{"formula": "BF3 on m-HfO2(-111) bearing 2.3 singly coordinated OH, 2.3 bridging OH and 2.3 molecular H2O per nm²", "case": "intact molecule, surface coverage 0.76 nm^-2", "xc": "RPBE-D3//r²SCAN+rVV10", "remark": "not checked against measurements; a bond of the surface opens", "adsorption energy, defined as E(adsorbate/surface) − E(surface) − E(free adsorbate) [eV]": -1.38}
{"formula": "Pb2ZrTiO6", "sg": "R3m", "case": "interstitial W", "xc": "G0W0 from r²SCAN + r²SCAN relaxation energies", "remark": "a lower state may be missing; spin-orbit coupling matters here, and is left out; less sure for a partly filled d or f shell; the carriers may be the host's own; a charge may not be stable; the host's gap is unsure; a doubtful quasiparticle; not converged with the cell's size; not checked against measurements", "(-/2-) level relative to the valence band maximum [eV]": 3.57}
{"formula": "zinc monoxide (ZnO)", "case": "Bi_{Zn} center", "xc": "HSE06", "remark": "this charge state isn't settled", "nearest-neighbour Bi–O distance, charge state +2 [Å]": 2.09, "Bi dopant offset from the lattice site at q = +2 [Å]": 0.01}
{"formula": "gas-phase electron-impact dissociative ionization e + WF4Cl → WF3Cl⁺ + F + 2e", "xc": "CCSD(T)//ωB97X-D3(BJ)", "remark": "not checked against measurements", "thermochemical onset at 0 K [eV]": 13.39}
{"formula": "oxygen monovacancy in a TiN(111)/Hf0.5Zr0.5O2 (orthorhombic)/TiN(111) trilayer containing 5.6 surplus O atoms per nm²", "case": "sheet concentration of 6.3×10¹³ cm⁻² in orthorhombic-phase Hf0.5Zr0.5O2, 4.0 Å from the electrode's outer atomic plane at interface 2, site with bonds to 2 Hf and 2 Zr", "xc": "LAK", "remark": "one site in one model", "defect-to-electrode electron transfer (Bader charge analysis)": -0.02}
{"formula": "disordered RuO2 adlayer on Ru(0001) with surface OH coverage of 3.8 per nm² (model of native RuOx on Ru)", "case": "inhibitor layer of butanethiol (bound by BuSH + OH* → C4H9S* + H2O), supercell area 1.57 nm², surface density 0.6 molecules per nm²", "xc": "r²SCAN+rVV10", "remark": "one patch of a glass that a learned potential made; sensitive to the site", "surface coverage θ from the molecules' van der Waals radii": 0.20, "diameter of the largest opening between the molecules [Å]": 9.2, "average adsorbate height above the surface (to the top atom of each molecule) [Å]": 3.3}
{"formula": "polar orthorhombic (Pca21) Hf0.5Zr0.5O2 with Ta on 6.25% of the cation sites and N on 3.12% of the anion sites", "case": "stress-free, one quasi-random Hf15Zr15Ta2O62N2 cell, uniform polarization reversal through the tetragonal structure", "xc": "GGA-PBEsol", "remark": "the same calculation in r2SCAN+rVV10 missed its lab check; real films switch at far lower fields", "intrinsic coercive field for forward switching, from the steepest slope of the energy path [MV/cm]": 14.0, "intrinsic Ec from the steepest slope of the path (backward) [MV/cm]": 14.4}
{"formula": "aqueous reaction in which H2O2 oxidizes the silicon–silicon bond of SiF2-Si on an edge of the hydrogen-capped ten-silicon cage representing the silicon (100) face", "case": "explicit solvation by 3 extra waters, 1 molar etchant, oxidation in more than one elementary step", "xc": "r²SCAN-D4/SMD//B3LYP-D4", "remark": "this method missed its lab check", "free energy of the pre-reaction complex with respect to the isolated reactants at 25 °C [kJ mol⁻¹]": 31.9, "free energy of the adduct intermediate relative to the isolated reactants at 25 °C [kJ mol⁻¹]": 28.8, "Gibbs free energy of TS2 (Si–O formation, Si–Si and O–O cleavage, H transfer) relative to the separated reactants at 25 °C [kJ mol⁻¹]": 19.9, "relative Gibbs energy of the post-reaction complex (25 °C, separated reactants as zero) [kJ mol⁻¹]": -487.0}
{"formula": "gaseous IrH", "case": "name: iridium monohydride", "xc": "ωB97M-V//ωB97X-D3(BJ)", "remark": "not checked against measurements; includes a large, rough spin-orbit shift", "VEA [eV]": 1.13, "electron affinity E(optimized neutral) − E(optimized anion) [eV]": 1.14, "negative-ion vertical detachment energy [eV]": 1.13}
{"formula": "hydroxylated monoclinic ZrO2(-111), with 4.5 bridging OH per nm²", "case": "tetrakis(dimethylamido)zirconium adsorbed on a full inhibitor layer of bis(dimethylamino)dimethylsilane (bound by SiMe2(NMe2)2 + H* → SiC4H12N* + C2H7N; 2.3 per nm²), less one molecule per cell,, 1.33 nm² cell", "xc": "transition-state theory on HSE06-D3(BJ)//r²SCAN+rVV10", "remark": "not checked against measurements; with estimated vibrations", "Arrhenius E_des for intact molecular desorption at 250 °C [eV]": 2.09, "log10 of the rate coefficient for molecular desorption in s⁻¹ at 150 °C": 0.3, "log10 of the rate coefficient for molecular desorption in s⁻¹ at 250 °C": 5.1, "log10 of the rate coefficient for molecular desorption in s⁻¹ at 350 °C": 8.3}
{"formula": "surface reaction N2H4(ads) → 2 NH2(ads) on Mo(110) with 1.7 preadsorbed Cp ligands per nm²", "case": "surface cell area 1.75 nm²", "xc": "r²SCAN+rVV10//rev-vdW-DF2", "remark": "the same calculation in rev-vdW-DF2 missed its lab check on clean surfaces' barriers; the clean surface's cell may differ in width", "ΔEa,app (covered − clean), with gas-phase reference states [eV]": 0.27}
{"formula": "amorphous In-Ga oxide (In:Ga = 1:5)", "case": "O atom (bonded to 3 Ga; 3.99 Å from the defect) at an O vacancy (charge +2; the missing O was bonded to 3 Ga; nearest metals Ga at 2.1 Å, Ga at 2.6 Å, Ga at 2.7 Å, Ga at 3.1 Å and Ga at 3.4 Å)", "xc": "LAK on r²SCAN geometries", "remark": "such values missed their lab check; a learned potential made the glass; includes a lasting rearrangement of the glass", "¹⁷O NMR quadrupolar coupling parameter C_Q [MHz]": 4.31}
{"formula": "pseudomorphic Ru on monolayer h-BN", "xc": "rev-vdW-DF2", "remark": "the same calculation in r2SCAN+rVV10 missed its lab check on wetting", "ΔE per atom for adding monolayer 1 from unstrained bulk metal (< 0 for wetting) [eV]": 2.33, "layer 2 addition energy per atom, relative to the equilibrium bulk metal [eV]": 0.12, "layer 3 addition energy per atom, relative to the equilibrium bulk metal [eV]": 0.38, "change in surface free energy from the first ML at 0 K, with the metal chemical potential set to the bulk metal [J m⁻²]": 6.85, "cohesive energy per atom of the first monolayer on the substrate, including film–substrate bonding, vs. free atoms (positive = bound) [eV]": 4.83}
{"formula": "zirconium disilicide (ZrSi2)", "sg": "Cmcm, No. 63", "case": "exchange of a host Zr atom with a neighboring Zr vacancy, migration path of 3.64 Å, initial-to-final site vector (0, -0.21, -0.5) in crystal coordinates", "xc": "r²SCAN + a wind-force scattering model", "remark": "this method missed its lab check; another atom leaves its site on the way; its sign is often wrong in transition metals", "K (= Z*w·ρ, j ∥ jump direction, negative along the electron flow) [μΩ-cm]": 156, "electron-wind coefficient K = Z*_wind ρ for current along b (negative for a push along the electron flow) [μΩ-cm]": 434, "product of resistivity and wind effective charge number, K, current along the c axis (negative if the atom is pushed with the electrons) [μΩ-cm]": -665}
{"formula": "reaction Ni(PF3)4(g) + 2 SiH3CH3(g) → NiSi2(s) + 4 PF3(g) + 2 H2(g) + 2 CH4(g)", "xc": "optB88-vdW//rev-vdW-DF2", "remark": "this method missed its lab check, putting depositions too far uphill", "ΔE_rxn (electronic) [eV]": 0.29, "ΔrG at 200 °C, pi = 1 bar for every gas [eV]": -3.06, "ΔrG at 300 °C, pi = 1 bar for every gas [eV]": -3.71, "ΔrG at 400 °C, pi = 1 bar for every gas [eV]": -4.35}
{"formula": "atomic Cl adsorbed on fluorinated bixbyite Y2O3(111), with 3.1 bridging F per nm²", "case": "surface coverage 0.52 /nm²", "xc": "r²SCAN+rVV10", "remark": "not checked against measurements; a self-trapped state could be lower; the gap nearly closes, so it's sensitive to the cell and method", "adsorption energy, defined as E(adsorbate/surface) − E(surface) − E(free adsorbate) [eV]": -2.20, "E_ads (vs. ½ Cl2) [eV]": -0.89}
{"formula": "4H-SiC (P63mc) with As on 2.08% of the C sites (1.0×10²¹ cm⁻³)", "case": "periodic array of neutral dopants, site beside 4 Si (hexagonal), at the undoped r2SCAN lattice, site symmetry 3m, no spin-orbit coupling", "xc": "HSE06 on r²SCAN geometries", "remark": "not checked against measurements; another form is close in energy, and other methods may prefer it", "free electrons per dopant": 1}
{"formula": "gas-phase electron-impact dissociative ionization e + O2CH → HCO⁺ + O + 2e", "case": "parent molecule: the neutral radical of the formato ligand", "xc": "ωB97M-V//ωB97X-D3(BJ)", "remark": "not checked against measurements", "thermochemical onset at 0 K [eV]": 12.47}
{"formula": "BuSH adsorbed on bare Ir(111)", "case": "intact molecule, surface coverage 0.98 nm^-2", "xc": "vdW-DF2", "shortest S(adsorbate)-Ir(surface) bond length [Å]": 2.43}
{"formula": "ordered Hf0.5Zr0.5O2", "sg": "Pc, No. 7", "case": "Fe_{Hf} center, polar orthorhombic phase, Hf and Zr in alternate (001) planes, charge 0, spin 3, about C1 symmetry, nucleus: O with 1 Fe at 2.09 Å, 1 Hf at 2.31 Å and 1 Zr at 2.32 Å, 2.09 Å from the atom with the most spin", "xc": "DD-PBE0 on HSE06 geometries", "remark": "a lower, rearranged state exists", "isotropic ¹⁷O hyperfine constant A_iso [MHz]": -14.7, "b(¹⁷O) in A∥ = a + 2b [MHz]": -18.9, "¹⁷O quadrupolar coupling constant CQ [MHz]": -12.9, "Voronoi spin population of the atom [electrons]": 0.879}
{"formula": "indium monophosphide (InP)", "case": "V_{In} center, charge 0, spin 1/2, about Cs symmetry, nucleus: In with 4 P at 2.56 to 2.57 Å, 4.36 Å from the atom with the most spin, mean of 2 alike", "xc": "PBEsol on HSE06 geometries", "remark": "a lower, rearranged state exists; the state is in doubt", "Voronoi spin population of the atom [electrons]": 0.021}
{"formula": "isolated Fe⁰–Tc⁰ atom pair", "case": "lowest-lying state found, central collision (b = 0), energy in the centre-of-mass frame", "xc": "scalar-relativistic r²SCAN", "remark": "not checked against measurements; r2SCAN's free Tc atom has a configuration that isn't the lowest in CCSD(T)", "closest-approach distance at 1 eV [Å]": 1.614, "closest-approach distance at 3 eV [Å]": 1.525, "closest-approach distance at 10 eV [Å]": 1.379, "closest-approach distance at 30 eV [Å]": 1.211, "closest-approach distance at 100 eV [Å]": 0.997}
{"formula": "the gas-phase dissociative electron attachment e⁻ + MoS2 → MoS⁻ + S", "xc": "PBE0-D3(BJ)//ωB97X-D3(BJ)", "remark": "not checked against measurements", "thermochemical onset at 0 K [eV]": 2.98}
{"formula": "amorphous InGaZnO4", "case": "Zn atom (neighbours O at 1.86, 1.88 and 1.91 Å; nearest metal Zn at 2.74 Å; 2.52 Å from the defect) at an O vacancy (charge +2; the missing O was bonded to 1 In, 1 Ga and 2 Zn; nearest metals Zn at 1.9 Å, Ga at 2.1 Å, Zn at 2.5 Å, In at 3.0 Å and Ga at 3.1 Å)", "xc": "HSE06 ΔSCF on r²SCAN geometries", "remark": "not checked against measurements; a learned potential made the glass; without the cell's charged background, about 0.2 eV higher per unit of positive charge", "Zn 2p core-level shift (CLS) from the mean Zn binding energy in the pristine film [eV]": 1.25}